Computed values

Q: What does PBEsol give for Cd4SnS4Se in R3m (remark: doubtful: it relaxed to a cell whose proportions differ from the given one's by over 8%)?
A: The density of states within about 0.4 eV of the Fermi energy is 0.103 states/eV per atom.

Task: estimate the r2SCAN result for the (11-20) surface of V3Cr4 in R3m (8.1 Å film).
Answer: density of states within about 0.2 eV of the Fermi energy 0.923 states/eV per atom